Simulation summary

- initially bare ZrN(100) after substitution of 7.2 N/nm² by O, periodic surface cell, 0.84 nm² in area: r2SCAN+rVV10 pre-modification mean Bader charge of surface Zr that becomes bonded to 1 added O 1.91 e, mean QTAIM (Bader) atomic charge of surface Zr in the modified surface, 1 added O attached 1.72 e, starting mean length of the surviving Zr–N back bonds at surface Zr to which 1 added O will be bonded 2.288 Å, average backbond length to N after the modification for surface Zr bound to 1 of the added O (intact backbonds only) 2.281 Å
- originally adsorbate-free amorphous Al2O3 following oxygen-to-bromine exchange (2.7 O removed per nm², 2 Br added per O removed), periodic surface cell, 1.11 nm² in area: r2SCAN+rVV10 (remark: a rebuilt layer, which a real surface needn't reach; one patch of a glass that a learned potential made) pre-modification mean Bader charge of surface Al that becomes bonded to 1 added Br 2.58 e, mean QTAIM (Bader) atomic charge of surface Al in the modified surface, 1 added Br attached 2.55 e, starting mean length of the surviving Al–O back bonds at surface Al to which 1 added Br will be bonded 1.797 Å, average backbond length to O after the modification for surface Al bound to 1 of the added Br (intact backbonds only) 1.806 Å
- bare TiO2-terminated tetragonal SrTiO3(001) after adsorption of 5.0 HF per nm², periodic surface cell, 1.21 nm² in area: r2SCAN+rVV10 (remark: a rebuilt layer, which a real surface needn't reach) mean Bader charge before the modification, lifted surface O bonded to 1 H of the added atoms -1.25 e, mean Bader charge of lifted surface O bonded to 1 H from the added atoms, after modification -1.20 e, average length on the unmodified surface of the back bonds to Ti that stay intact, for surface O later lifted and bonded to 1 added H 2.049 Å, average length of the intact O–Ti back bonds after surface modification (lifted surface O bonded to 1 added H) 1.896 Å
- O-covered Rh(111) at a coverage of 5.4 O atoms/nm², starting from the clean surface, periodic surface cell, 0.75 nm² in area: r2SCAN+rVV10 (remark: r2SCAN+rVV10's magnetism here may be an artefact) pre-modification mean Bader charge of surface Rh that becomes bonded to 1 added O -0.05 e, mean QTAIM (Bader) atomic charge of surface Rh in the modified surface, 1 added O attached 0.24 e, mean d(Rh–Rh) of intact back bonds, pre-modification, surface Rh receiving 1 added O 2.668 Å, mean d(Rh–Rh) of intact back bonds, post-modification, surface Rh with 1 added O 2.686 Å
- HCl-exposed β-Si3N4(0001) with 6.0 OH/nm² and 6.0 NH/nm², after 2.7 HCl/nm² had adsorbed, periodic surface cell, 1.50 nm² in area: r2SCAN+rVV10 (remark: a rebuilt layer, which a real surface needn't reach; the starting surface has a lower form) mean Bader charge before the modification, lifted surface Si bonded to 2 Cl of the added atoms 3.25 e, mean Bader charge of lifted surface Si bonded to 2 Cl from the added atoms, after modification 3.21 e
- MgO(111) after fluorination, with 13.1 bridging F/nm², plus 6.6 HF/nm² adsorbed, periodic surface cell, 0.92 nm² in area: r2SCAN+rVV10 (remark: a rebuilt layer, which a real surface needn't reach) pre-modification mean Bader charge of surface O that becomes bonded to 1 added H -1.73 e, mean QTAIM (Bader) atomic charge of surface O in the modified surface, 1 added H attached -1.52 e, starting mean length of the surviving O–Mg back bonds at surface O to which 1 added H will be bonded 2.099 Å, average backbond length to Mg after the modification for surface O bound to 1 of the added H (intact backbonds only) 2.094 Å